DFT results

| Formula | System | Theory | Remark | Result |
|---|---|---|---|---|
| otherwise H-covered Si(110) | band of the O-H stretch of OH bonded to Si (one mode per cell) at the reacting site after the step H2O(g) → OH* + H* (at two bonded surface atoms (bare Si and bare Si)), 1.3 nm² cell | rev-vdW-DF2 | the product may have lower forms | harmonic wavenumber 3608 cm-1 |
| oxygen at a Σ5 coincidence-site-lattice symmetric tilt boundary in fcc Al, (310) plane and [001] tilt axis | interstitial, 3.96 solute atoms per nm² | PBEsol + Landauer transport | the same calculation in r2SCAN missed its lab check on pure metals' clean boundaries; may not be converged | specific resistance added to the clean boundary's 0.313 fΩ m²; specific resistance 0.630 fΩ m²; mean electron reflection probability 48.9 %; Landauer conductance per area 0.7752 ×10¹⁵ S/m² |
| the reaction IrF6* + B* → IrF5* + BF* on Ir(211) precovered with 3.7 B per nm² | 1.09 nm² cell | rev-vdW-DF2 | the barrier may be too high, as the path starts above the reactants' lowest state | Ir-F distance in the transition state (breaking bond) 2.08 Å; F-B distance in the transition state (forming bond) 2.35 Å; magnitude of the transition state's imaginary frequency (rigid slab) 29 cm-1; net Bader charge on the adsorbate in the transition state -1.37 e; zero-point correction to the forward barrier -0.02 eV |
| OH⁻-induced splitting of the W–N bond in the oxidized tungsten nitride surface model WO₂(OH)-NHWO₂OH under aqueous conditions | 3 further explicit waters, etchant at 1 mol/L, hydrolysis | LC-ωPBE-D3(BJ)/SMD//B3LYP-D4 | this method missed its lab check; the metal has fewer neighbors than in many solids, so may react far more easily than its film; the metal may hold too few waters; ωB97M-V's barriers on metals are below measured ones; forms with a further bridge, which can be much lower, were left out | Gibbs energy barrier at 25 °C (largest rise from the reactants or any minimum reached first) 14.2 kJ/mol; log10 of the Eyring rate per bond in s⁻¹ (25 °C, 1 mol/L of etchant) 10.3 |